Calculated properties

| crystal | case | theory | remark | result |
|---|---|---|---|---|
| V_O filled by one H in amorphous Sn-Zn-O, Sn:Zn = 1:2 | mean over sites, Fermi level at the conduction band minimum, against ½O₂ and ½H₂ | DD-PBE0 | a learned potential made the glass; not checked against measurements | formation energy (charge +1) 3.58 eV |
| Mo(CH3NCH2)(N(CH3)2) adsorbed on Mo/Si-terminated tetragonal MoSi2(110) | - | RPBE//rev-vdW-DF2 | the same calculation in rev-vdW-DF2 missed its lab check | formation energy (against Mo(s), CH4(g), NH3(g) and H2(g)) 5.06 eV |